Calculations on MgGa3Ge (P4/nmm) (compare: mixture) with PBEsol yield a PBEsol equilibrium volume of 18.74 Å^3/atom and an energy of formation ΔEf (GGA-PBEsol) of -0.031 eV per atom.
Calculations on Ag2PbBr4 (I4/mmm) (compare: mixture) with PBEsol yield a PBEsol equilibrium volume of 27.68 Å^3/atom and an energy of formation ΔEf (GGA-PBEsol) of -0.490 eV per atom.